Simulation summary

| crystal | symmetry | theory | result |
|---|---|---|---|
| Y3Pd2PtIn3 | P-62m | r²SCAN | minimum platinum–indium bond distance d_min 2.78 angstrom; minimum palladium–indium bond distance d_min 2.87 angstrom; minimum yttrium–palladium bond distance d_min 3.03 angstrom |
| BaRhBi3 | I4mm, No. 107 | r²SCAN+rVV10 | minimum rhodium–bismuth bond distance d_min 2.67 angstrom; minimum barium–rhodium bond distance d_min 3.59 angstrom |